Calculated properties

Calculations on Li substituting for Pd in PdNi3GeSi3 [R3] (1 in 4) with DFT-r2SCAN yield a DOS near EF (about ±0.4 eV) of 0.383 states/eV per atom.

Calculations on a strontium metavanadate(1 1 0) slab [C2/m] (13.4 Å thin film) with DFT (LDA) yield an electron affinity (EA) of 4.47 eV.

With SG4, we obtain for an YSr2SbO6(0 1 0) slab [P21/c] (11.7 Å thin film) an ionization potential (IP) of 5.50 eV.

Calculations on Ni4PdSc5 [P4/mmm] with DFT-r2SCAN yield a cell parameter a of 3.174 Å and a c of 15.93 Å.

Calculations on a BiPbCsCl6(11-20) slab [P312] (11.0 Å thin film) with DFT-r2SCAN yield a surface energy per unit area of 0.15 J/m^2.

With DFT-PBEsol, we obtain for Au substituting for Zn (8-fold site) in Ca4Zn3Sn [R-3m] (1 in 12) a ΔE_sub of -1.11 eV.

With r²SCAN+D3(BJ), we obtain for a Cu-for-In substitution (site 1 of 2) in indium orthovanadate-I (sublattice concentration 1/4) a net magnetic moment of the simulation cell (spin only) of 2 μB and a max. atomic spin moment ms of 1.009 μB.

Calculations on the (100) surface of Ni2ZrGe2 [I4/mmm] (3.8 Å film) with DFT-PBEsol yield a workfunction of 4.46 eV.

With DFT-HSE06, we obtain for the neutral C vacancy (site 3 of 5) in VTiTa3C5 [R3m] (40-atom simulation cell) a DOS near EF (about ±0.4 eV) of 0.272 states/eV per atom.

With DFT-PBEsol, we obtain for Cu3SrBaO5 [Amm2] a volume per atom of 13.9 Å3/atom.

Calculations on Si4GeCSn2 [Pm] with MS-B86bl yield a volume per atom of 21.1 Å3/atom.

Calculations on the (001) surface of SnGe2 [Imma] (9.0 Å film, hydrogen-capped) with HSEsol (remark: doubtful: this k-mesh is coarse for a metal) yield an electron affinity (EA) of 3.72 eV.